DFT results

- Ge DB (three Ge back bonds) with the DB atom replaced by Sb near the GeO2/Ge(001) interface, Ge side of interface 2, d = 1.4 Å: HSE06 hybrid DFT (remark: one site in one model; shallow levels aren't counted) q for all EF within the Ge band gap 0.00 e